Compound; Functional; Mixing energy relative to Fe and Co in the Im3̄m structure [meV per atom]
B2 CoFe; MEAM (force field); -68.51